Computed values

| crystal | system | functional | remark | mass-weighted atomic displacement between the relaxed 0 and -1 charge states [amu^½ Å] | max. atomic displacement, 0/-1 [Å] |
|---|---|---|---|---|---|
| monoclinic HfO2 | Rh interstitial defect, net magnetization 1 μB (q = 0), 0 μB (q = -1) | DD-r2SCAN | one charge is never the lowest (negative U) | 8.79 | 0.75 |